Simulation summary

[HSE06] InKPSb3 (space group #62): calculated direct gap Eg^dir = 0.16 eV
[r2SCAN] Ca2O12Sc2TiY2Zr (space group #7): volumetric mass density = 4.64 g/cc, energy above the convex hull of competing phases = 14 meV atom⁻¹, cohesion energy = 6.93 eV per atom
[r2SCAN] CuSbSe (space group #31): G-modulus = 22 GPa, tensile modulus = 60 GPa
[r2SCAN] C3Cl2Nb2Ti2 (space group #164): phonon-limited resistivity at 300 K along the most conductive direction (r2SCAN) = 57.42 μΩ-cm, resistivity ratio of the least conductive to the most conductive direction at the r2SCAN level = 46.00, electrical resistivity due to phonon scattering at 77 K, calculated with Ziman's formula and the r2SCAN functional = 10.98 μΩ-cm, r2SCAN phonon-limited TCR at 300 K = 0.399 % per K, Drude mean free time of electrons at 300 K from the r2SCAN functional = 4.4 fs, plasma energy ħω_p (r2SCAN) = 3.61 eV
[PBEsol with ACBN0's U's] Mg2O3V (space group #71): mean ACBN0 U_p of the most electronegative anion = 9.6 eV
[PBEsol] Ti2SnC MAX phase (space group P63/mmc), (0001) surface: surface energy per unit area = 1.90 J/m2
[r2SCAN+rVV10] Ba2HgTaO6 (space group Fm-3m): spin polarization P of the electric current (P < 0 for minority spin) = 0.00 %, vF (rms) = 4.72 10⁵ m/s, ħω_p (minimum over directions) = 3.37 eV, product of bulk resistivity and electron mean free path = 20.6 10⁻¹⁶ Ω m², ρλ along the best axis = 20.6 10⁻¹⁶ Ω m², resistivity–mean free path product along the least favorable axis = 20.6 10⁻¹⁶ Ω m²
[r2SCAN] CaCo2N2Sr (space group #47): max. atomic moment = 1.36 μ_B, spontaneous magnetization = 0.00 T, energy of the lowest non-ferromagnetic order relative to the ferromagnetic state = -319 meV per magnetic atom